DFT results

crystal & case & method & remark & result \\
\hline
the reaction Co(CO)2(NO)* → Co(CO)2* + NO* on Co/Si-terminated CoSi(100) & - & RPBE//rev-vdW-DF2 & this method puts whole depositions too far uphill & Δ$_r$E for separately adsorbed species -0.14 eV \\
gas-phase DEA reaction SiFCl$_2$I + e⁻ → SiFCl$_2$⁻ + I & - & PBE0-D3(BJ)//ωB97X-D3(BJ) & not checked against measurements & 0 K thermochemical limit for the reaction 0.48 eV \\
Mo(110)-(2×1) with 0.5 ML of O in threefold hollow sites & N atom (in C9H17N2Zr; bonded to 2 C and Zr, and to Mo of the surface) of reacted ZrCp(NMe2)3 (split into C9H17N2Zr (on Mo and O) and C2H6N (on Mo)), θ = 0.89 nm⁻² & r2SCAN on r2SCAN+rVV10 geometries & other products may be lower & ground-state Bader charge of N -1.24 e; q$_{Bader}$(N) with the core hole (hole charge included) -1.20 e; adsorbate's uptake of Bader electrons in response to core ionisation (overstates the charge transfer) 0.53 \\
cyclo[CCCH(O)CHCHCH] adsorbed on Ru(10-15) & - & r2SCAN+rVV10//rev-vdW-DF2 & the same calculation in rev-vdW-DF2 missed its lab check & formation energy E$_f$ with respect to gaseous H$_2$O, CH$_4$ and H$_2$ 5.92 eV \\
InGaZnO$_4$ in the amorphous phase & O atom (bonded to 1 In, 2 Ga and 1 Zn at 1.85 to 2.40 Å), defect-free quenched configuration #1 & LAK on r2SCAN geometries & such values missed their lab check; a learned potential made the glass & ¹⁷O quadrupole coupling C_Q (eQV_zz/h) 3.83 MHz \\
a single H adatom on bare Si(100), with buckled dimers (p(2×2)) & - & PBEsol & the same calculation in r2SCAN+rVV10 missed its lab check on barriers; the search for paths was incomplete & adatom migration barrier for hopping in the most favourable direction 1.573 eV; second-lowest directional hopping barrier for surface diffusion 1.791 eV \\
Zn(0001) & - & PBEsol & - & work function Φ 3.94 eV \\
bare AlN(10-10) & Cl atom (bonded to Al) of intact adsorbed AlCl3, coverage 1.08 per nm² & PBEsol ΔSCF on r2SCAN+rVV10 geometries & not checked against measurements; at best metastable, as a reacted form is lower & Cl 2p3/2 BE shift (reference: Cl attached to Al in AlCl$_3$ vapor) -1.79 eV \\